First-principles data

## gas-phase reaction [ZnCl(SH)]2 → 2 ZnCl(SH)
a collision-limit estimate on r2SCAN-D4//PBE0-D3(BJ) results
remark: not checked against measurements
log10 k∞ (s⁻¹), upper bound, 200 °C: 7.2
log10 k∞ (s⁻¹), upper bound, 300 °C: 9.2
log10 k∞ (s⁻¹), upper bound, 400 °C: 10.6

## gas-phase reaction SnCl2(OH2) → SnCl2 + H2O
a collision-limit estimate on ωB97M-V//PBE0-D3(BJ) results
remark: not checked against measurements
log10 k∞ (s⁻¹), upper bound, 200 °C: 9.7
log10 k∞ (s⁻¹), upper bound, 300 °C: 10.9
log10 k∞ (s⁻¹), upper bound, 400 °C: 11.8

## the gas-phase reaction Si(NMe2)3(Me-amd) → Si(NMe2)3 + Me-amd, Me-amd: N,N'-dimethylacetamidinato
a collision-limit estimate on ωB97M-V//PBE0-D3(BJ) results
remark: not checked against measurements
log10 k∞ (s⁻¹), upper bound, 200 °C: -24.8
log10 k∞ (s⁻¹), upper bound, 300 °C: -16.7
log10 k∞ (s⁻¹), upper bound, 400 °C: -11.1

## the gas-phase reaction Ta(NEtMe)5 → Ta(NEtMe)4 + NEtMe
a collision-limit estimate on ωB97M(2)//PBE0-D3(BJ) results
remark: not checked against measurements
log10 k∞ (s⁻¹), upper bound, 200 °C: -10.3
log10 k∞ (s⁻¹), upper bound, 300 °C: -4.7
log10 k∞ (s⁻¹), upper bound, 400 °C: -0.8

## gas-phase reaction [Ge(OH)2]2 → 2 Ge(OH)2
a collision-limit estimate on r2SCAN-D4//PBE0-D3(BJ) results
remark: not checked against measurements
log10 k∞ (s⁻¹), upper bound, 200 °C: 8.2
log10 k∞ (s⁻¹), upper bound, 300 °C: 10.0
log10 k∞ (s⁻¹), upper bound, 400 °C: 11.2

## gas-phase reaction Pd(PF3)4 → Pd(PF3)3 + PF3
a collision-limit estimate on CCSD(T)//PBE0-D3(BJ) results
remark: not checked against measurements
log10 k∞ (s⁻¹), upper bound, 200 °C: 11.5

## gas-phase reaction Pd(PF3)2 → Pd(PF3) + PF3
a collision-limit estimate on ωB97M-V//PBE0-D3(BJ) results
remark: not checked against measurements
log10 k∞ (s⁻¹), upper bound, 200 °C: 5.1
log10 k∞ (s⁻¹), upper bound, 300 °C: 7.3
log10 k∞ (s⁻¹), upper bound, 400 °C: 8.8

## gas-phase reaction BCl2(NCO) → BCl2 + NCO
a collision-limit estimate on CCSD(T)//PBE0-D3(BJ) results
remark: not checked against measurements
log10 k∞ (s⁻¹), upper bound, 200 °C: -41.8
log10 k∞ (s⁻¹), upper bound, 300 °C: -31.3
log10 k∞ (s⁻¹), upper bound, 400 °C: -23.9

## gas-phase reaction Si(iBu)(NMe2)3 → Si(NMe2)3 + iBu
a collision-limit estimate on CCSD(T)//PBE0-D3(BJ) results
remark: not checked against measurements
log10 k∞ (s⁻¹), upper bound, 200 °C: -19.5
log10 k∞ (s⁻¹), upper bound, 300 °C: -12.3
log10 k∞ (s⁻¹), upper bound, 400 °C: -7.2

## gas-phase reaction W(SiMe3)F5 → WF5 + SiMe3
a collision-limit estimate on r2SCAN-D4//PBE0-D3(BJ) results
remark: not checked against measurements
log10 k∞ (s⁻¹), upper bound, 200 °C: -1.7
log10 k∞ (s⁻¹), upper bound, 300 °C: 2.1
log10 k∞ (s⁻¹), upper bound, 400 °C: 4.7

## gas-phase reaction Y(OtBu)3 → Y(OtBu)2 + OtBu
a collision-limit estimate on ωB97M(2)//PBE0-D3(BJ) results
remark: not checked against measurements
log10 k∞ (s⁻¹), upper bound, 200 °C: -32.3
log10 k∞ (s⁻¹), upper bound, 300 °C: -23.3
log10 k∞ (s⁻¹), upper bound, 400 °C: -17.0

## gas-phase reaction W(PF3)5 → W(PF3)4 + PF3
a collision-limit estimate on ωB97M-V//PBE0-D3(BJ) results
remark: not checked against measurements
log10 k∞ (s⁻¹), upper bound, 200 °C: -2.7
log10 k∞ (s⁻¹), upper bound, 300 °C: 0.9
log10 k∞ (s⁻¹), upper bound, 400 °C: 3.5